First-principles data

We ran r2SCAN on NaCO2Cl (C2/m, no. 12) and found that its absolute value of the nuclear quadrupole coupling constant of chlorine is 2.51 MHz and its highest ν_NQR(Cl) is 1.26 MHz.

We ran r²SCAN+U on Cs2UOBr5 (I4mm, no. 107) and found that its absolute value of the nuclear quadrupole coupling constant of oxygen is 0.114 MHz and its highest ν_NQR(O) is 0.034 MHz.

When Sr2ScZn3Sn4 (P-4m2, no. 115) is calculated with r2SCAN, the absolute value of the nuclear quadrupole coupling constant of scandium is 9.30 MHz and the highest ν_NQR(Sc) is 1.99 MHz.

We ran r2SCAN on CuCrHfS4 (Cm) and found that its absolute value of the nuclear quadrupole coupling constant of chromium is 6.91 MHz, its highest ν_NQR(Cr) is 3.51 MHz, its Vzz(Hf) is 6.97 ×10²¹ V/m², its η of the EFG at Hf is 0.61, its absolute value of the nuclear quadrupole coupling constant of hafnium is 568 MHz and its highest ν_NQR(Hf) is 117 MHz.

We ran r²SCAN+rVV10 on (NH4)2ReF6 (P-3m1) and found that its absolute value of the nuclear quadrupole coupling constant of rhenium is 192 MHz, its highest ν_NQR(Re) is 57.7 MHz, its Vzz(F) is 10.5 ×10²¹ V/m² and its η of the EFG at F is 0.02.

We ran r²SCAN+rVV10 on CuHg2GaSe4 (I-4) and found that its absolute value of the nuclear quadrupole coupling constant of gallium is 2.49 MHz, its highest ν_NQR(Ga) is 1.24 MHz, its Vzz(Se) is 10.3 ×10²¹ V/m² and its η of the EFG at Se is 0.99.

When Ca4Mg (I4/m) is calculated with r2SCAN, the absolute value of the nuclear quadrupole coupling constant of magnesium is 0.492 MHz and the highest ν_NQR(Mg) is 0.148 MHz.

We ran r²SCAN+rVV10 on C18H8Cl2CuI2N2O2 (P2_1/c, no. 14) and found that its absolute value of the nuclear quadrupole coupling constant of chlorine is 69.7 MHz and its highest ν_NQR(Cl) is 34.9 MHz.

We ran r²SCAN+U on MnGa2O4 (I-4, no. 82) and found that its absolute value of the nuclear quadrupole coupling constant of oxygen is 4.72 MHz and its highest ν_NQR(O) is 1.32 MHz.

We ran r2SCAN on Rh3Cu2Sb (P-3m1, no. 164) and found that its absolute value of the nuclear quadrupole coupling constant of antimony is 31.8 MHz and its highest ν_NQR(Sb) is 9.54 MHz.

We ran r²SCAN+rVV10 on CsTlGeOSe2 (C2/m) and found that its absolute value of the nuclear quadrupole coupling constant of oxygen is 5.63 MHz and its highest ν_NQR(O) is 1.50 MHz.

When C15HF11N2O2 (Cmc2_1, no. 36) is calculated with r²SCAN+rVV10, the absolute value of the nuclear quadrupole coupling constant of oxygen is 9.24 MHz, the highest ν_NQR(O) is 2.77 MHz, the Vzz(N) is -9.65 ×10²¹ V/m², the η of the EFG at N is 0.20, the absolute value of the nuclear quadrupole coupling constant of nitrogen is 4.77 MHz and the highest ν_NQR(N) is 3.81 MHz.